Computed values

We ran rev-vdW-DF2 on coherently strained Au on Al(100) (remark: the same calculation in r2SCAN+rVV10 missed its lab check on wetting) and found that its wetting energy per atom for monolayer 1 (relative to unstrained bulk metal, negative if wetting is favorable) is -0.44 eV, its ΔE per atom for adding monolayer 2 from unstrained bulk metal is 0.11 eV, its ΔE per atom for adding monolayer 3 from unstrained bulk metal is 0.00 eV, its areal energy cost of depositing the first monolayer from the bulk metal (negative if favorable) is -0.87 J/m², its E_b per atom at 1 ML vs. free atoms (positive = bound) is 3.81 eV and its energy per atom to bury the first monolayer beneath the top substrate layer is 0.00 eV.